| formula | space group | method | result |
|---|---|---|---|
| FeIr5 | P2/m | r2SCAN meta-GGA | worst-axis ρ0λ 13.0 ×10⁻¹⁶ Ω m² |
| Ca2As2Te | I4/mmm, no. 139 | r2SCAN+rVV10 | arsenic 4s occupation number per atom 1.8; DOS-weighted average of E − EF over occupied As 4s states -10.53 eV; arsenic 4p occupation number per atom 3.8; DOS-weighted average of E − EF over occupied As 4p states -2.70 eV; tellurium 5s occupation number per atom 1.9; DOS-weighted average of E − EF over occupied Te 5s states -11.06 eV |
| Sr2MgPt3Al4 | P-4m2 | r2SCAN meta-GGA | electric field gradient Vzz at Sr 3.63 ×10²¹ V/m²; EFG asymmetry parameter η at the Sr site 0.03; size of the Sr NMR quadrupolar coupling CQ 26.7 MHz; highest Sr NQR frequency 4.46 MHz; electric field gradient Vzz at Mg -0.02 ×10²¹ V/m² |
| Ca6Mg2In | P-3m1 | r2SCAN meta-GGA | CIE 1976 lightness 85; CIE a* -1; CIELAB b* 10; C*ab 10 |
| BiSb2 | Cm, no. 8 | r2SCAN+rVV10 | stiffness coefficient c11 46.8 GPa; stiffness coefficient c12 13.7 GPa; stiffness coefficient c13 29.1 GPa; stiffness coefficient c22 93.4 GPa; stiffness coefficient c23 36.6 GPa; stiffness coefficient c33 72.8 GPa |
| LuOs3B2 | P6/mmm, no. 191 | r2SCAN meta-GGA | Im ε_inter at ħω = 3 eV 13; Im ε_inter at ħω = 5 eV 9.7 |
| Zr2Pd2Bi | P4/mbm | r2SCAN meta-GGA | mean Zr Bader volume 15.0 Å³; mean Pd Bader volume 21.9 Å³; mean Bi Bader volume 27.3 Å³ |
| Sc2RhGa5 | I4/mmm, no. 139 | r2SCAN meta-GGA | electric field gradient Vzz at Sc -1.63 ×10²¹ V/m²; EFG asymmetry parameter η at the Sc site 0.01; size of the Sc NMR quadrupolar coupling CQ 8.68 MHz; highest Sc NQR frequency 1.86 MHz |
| Fr3K2AgSb2 | R-3m, no. 166 | r2SCAN+rVV10 | shortest Ag–Sb bond length 2.70 Å; shortest K–Sb bond length 3.63 Å; shortest Fr–Ag bond length 3.72 Å; shortest Fr–K bond length 3.89 Å |
| ordered PtTe1.5Se0.5 | C2/m, no. 12 | r2SCAN+rVV10 | density of states at the Fermi level 0.36 per eV per atom |
| La2PdSn3 | Cm, no. 8 | r2SCAN meta-GGA | stiffness coefficient c11 112 GPa; stiffness coefficient c12 55.2 GPa; stiffness coefficient c13 35.4 GPa; stiffness coefficient c22 116 GPa; stiffness coefficient c23 54.5 GPa; stiffness coefficient c33 108 GPa |
| LiIn3As2Se2 | P-4m2, no. 115 | r2SCAN+rVV10 shifted to the HSE06 gap | refractive index perpendicular to the c axis at 589 nm 3.20; c-axis refractive index at 589 nm 3.14 |